DFT results

CaMgAu₂ (space group C2/m, monoclinic)
functional: optB88-vdW
density of states within about 0.4 eV of the Fermi level: 0.427 states/eV per atom

NaAuS (space group Cmcm, orthorhombic)
functional: PET-OMat-S (machine-learned potential)
lowest optical phonon at the zone centre (negative if imaginary): 37.74 cm⁻¹
mean lattice thermal conductivity at 300 K: 1.119 W/(m K)
mean lattice thermal conductivity at 300 K with a single isotope of each element: 1.122 W/(m K)

Cs2K2OBr2 (space group I4/mmm)
functional: DFT-LDA
remark: doubtful: it includes the strain energy of another functional's geometry
formation energy: -1.71 eV per atom

CsNaMoCl₆ (space group P312, trigonal), +1.2% biaxial strain in the (0001) plane
functional: MACE-MPA-0 (machine-learned potential)
remark: without LO-TO splitting
highest zone-center phonon: 304 cm⁻¹

Lu₃Pd₆Ag₂Au (space group C2/m, monoclinic)
functional: PET-OMat-S (machine-learned potential)
formation energy: -0.82 eV per atom

Cu₃AlS₄ (space group I-42m, tetragonal)
functional: vdW-DF3-opt2
remark: doubtful: it includes the strain energy of another functional's geometry
formation energy: -0.62 eV per atom

Sr2Pd3 (space group Immm)
functional: DFT (PBEsol)
lattice constant a: 4.578 Å
lattice constant b: 5.526 Å
lattice constant c: 8.947 Å
density: 7.256 g/cm³
mean distance to the nearest neighbour: 2.834 Å

Cd₃In₂GaP₃Se₃ (space group Cm, monoclinic), +0.8% biaxial strain in the (010) plane
functional: DFT (PBEsol)
remark: without LO-TO splitting
highest zone-center phonon: 340 cm⁻¹